DFT results

CH<sub>3</sub>* on hfac-precovered Rh(111) (1.3 hfac/nm²), 1.57 nm² cell, hfac: hexafluoroacetylacetonate | rev-vdW-DF2 | net Bader charge on the adsorbate: -0.14 e | work function change on adsorption: -0.15 eV | highest harmonic wavenumber of the adsorbate: 2784 cm-1
TaCl<sub>5</sub> on bare beta-Si<sub>3</sub>N<sub>4</sub>(0001), coverage 0.67 per nm², intact | r2SCAN+rVV10 (remark: partly dissociated, with a bond stretched by over 18%; the surface is metastable, as it has a lower form) | net Bader charge on the adsorbate: -0.43 e | vacuum level shift on adsorption: -0.47 eV